formula & symmetry & case & functional & remark & result \\
\hline
InTlK2O4 & P2/m & Cd replacing Tl, 1 out of 6 & r²SCAN+D3(BJ)-ATM & - & substitution energy 0.5 eV \\
Ga3PtFe2U3 & P-6 & - & DFT (PBEsol) & doubtful & volume 17 Å³ per atom \\
Cu2NiMn & I4/mmm & (100) facet, 7.0 Å slab & DFT (PBEsol) & - & density of states within about 0.2 eV of the Fermi level 0.610 states/eV per atom; spin polarisation near the Fermi level -37.72 %; largest spin moment on one atom 3.861 μB \\
2H-MoTe2 & P63/mmc & Hf substituting for Mo, 1 in 8 & HSE06 hybrid DFT & doubtful: it includes the strain energy of another functional's geometry & substitution energy -0.5 eV \\